Computed values

HfTi2Ga2 [P4/mbm, tetragonal], (100) face, 10.8 Å thick film by r2SCAN → average nearest-neighbor distance ⟨d_NN⟩ 2.654 Å, separation of the film's two opposite outermost atomic planes 9.540 Å, shortest interatomic contact 2.549 Å